crystal, space group, system, functional, result
Cs3Mg2Cl7, No. 139, calculated at 300 K, r2SCAN+rVV10, intragrain lattice thermal conductivity along a for a grain size of 100 nm 1.3 W/m-K; lattice thermal conductivity along the b axis within a single 100 nm grain 1.3 W/m-K; c-axis lattice thermal conductivity of a single 100 nm grain 0.41 W/m-K
ZrVO4F, No. 12, mobile electrons, r2SCAN+SOC, absolute Seebeck coefficient S(T = 900 K) at doping level N = 1e+18 cm⁻³ -716 μV K⁻¹; absolute Seebeck coefficient S(T = 900 K) at doping level N = 1e+19 cm⁻³ -518 μV K⁻¹; absolute Seebeck coefficient S(T = 900 K) at doping level N = 1e+20 cm⁻³ -322 μV K⁻¹; absolute Seebeck coefficient S(T = 900 K) at doping level N = 1e+21 cm⁻³ -142 μV K⁻¹